Simulation summary

intermetallic Ti5Zn2Al(100) slab (I4/mmm, tetragonal), 5.9 Å film by DFT (r2SCAN) => electron work function 3.8 eV
Zr2MoCu, (110) film, about 7 Å thick, with Zn for the outermost Cu by DFT (r2SCAN) => electron work function 4.3 eV
manganese aluminum boride (Mn3Al2B2) (Cmmm, orthorhombic) by mTASK => density of states within about 0.2 eV of the Fermi energy 0.364 states/eV per atom, degree of spin polarisation around EF -21.09 %, max. atomic spin moment ms 3.297 μ_B
intermetallic V3Mo, film with its surfaces parallel to the (100) planes, about 9 Å thick ({100} on the underlying cubic axes), with Nb for the outermost V by HISS => electron work function 4.2 eV